At the DFT-PBEsol level, the (101) surface of CoPtSi4 (space group P4/mmm, no. 123) (6.4 Å film) shows an avg. NN distance rNN of 2.308 Å, a z_max − z_min of the slab's atomic positions of 4.622 Å and a minimum atomic pair distance r_min of 2.256 Å.
At the PBE+D3(BJ) level, a two-dimensional structure of Bi2Sb2Se3Te3 (space group Cm, no. 8) (1 layer) shows an avg. NN distance rNN of 2.912 Å, a thickness d from the bottommost to the topmost atom of 7.394 Å, a lattice constant a of 4.175 Å and a unit cell dimension b of 7.232 Å.
At the DFT-PBE level, the (11-20) surface of InAlAsSb (space group R3m, no. 160) (6.5 Å film) shows an avg. NN distance rNN of 2.601 Å, a z_max − z_min of the slab's atomic positions of 5.260 Å and a minimum atomic pair distance r_min of 2.486 Å.
At the DFT-PBEsol level, the (100) surface of BaCoFeAs2 (space group I-4m2) (3.9 Å film) (remark: doubtful) shows an avg. NN distance rNN of 2.473 Å, a z_max − z_min of the slab's atomic positions of 3.232 Å and a minimum atomic pair distance r_min of 2.255 Å.
At the DFT-PBE level, the (11-20) surface of Ge6SiC (space group P3m1, no. 156) (5.8 Å film) shows an avg. NN distance rNN of 2.252 Å, a z_max − z_min of the slab's atomic positions of 4.964 Å and a minimum atomic pair distance r_min of 1.497 Å.
According to DFT-PBEsol, the (110) surface of B1 indium mononitride (8.2 Å film) has an avg. NN distance rNN of 2.259 Å, a z_max − z_min of the slab's atomic positions of 6.508 Å and a minimum atomic pair distance r_min of 2.204 Å.
According to DFT-PBEsol, the (100) surface of Co2ZrSi2 (space group I4/mmm, no. 139) (7.4 Å film) has an avg. NN distance rNN of 2.319 Å, a z_max − z_min of the slab's atomic positions of 5.840 Å and a minimum atomic pair distance r_min of 2.186 Å.
At the DFT-PBEsol level, a thin film exposing the (101) face of MnFe (about 8 Å thick ({111} on the underlying cubic axes), with Pd for the outermost Mn) (remark: doubtful: the cells may be in different spin or electronic states, so their differences needn't come from the stated change) shows an avg. NN distance rNN of 2.371 Å, a thickness d from the bottommost to the topmost atom of 6.559 Å and a nearest-neighbor distance between a substituted site and the rest of the film of 2.453 Å.
At the DFT-PBE level, the (001) surface of cerussite (lead(II) carbonate) (space group Pnma, no. 62) (8.6 Å film) shows an avg. NN distance rNN of 1.545 Å, a z_max − z_min of the slab's atomic positions of 7.389 Å and a minimum atomic pair distance r_min of 1.272 Å.
According to DFT-PBEsol, the (11-20) surface of InAl3N4 (space group P3m1) (4.8 Å film) has an avg. NN distance rNN of 1.865 Å, a z_max − z_min of the slab's atomic positions of 3.672 Å and a minimum atomic pair distance r_min of 1.791 Å.
At the DFT-PBEsol level, the (100) surface of MgScSe2I (space group I-4m2, no. 119) (4.3 Å film) shows an avg. NN distance rNN of 2.561 Å, a z_max − z_min of the slab's atomic positions of 3.615 Å and a minimum atomic pair distance r_min of 2.414 Å.
According to DFT-PBE, the (100) surface of PbSi2C3 (space group Imm2, no. 44) (9.8 Å film) has an avg. NN distance rNN of 1.918 Å, a z_max − z_min of the slab's atomic positions of 8.424 Å and a minimum atomic pair distance r_min of 1.787 Å.